First-principles data

Q: What does r²SCAN with HSE06 band edges give for a Dy contact on 6H-SiC(0001) (remark: this method failed its lab check; 4f levels left out)?
A: The Φ$_{Bn}$ is 0.64 eV and the Φ$_{Bp}$ is 2.27 eV.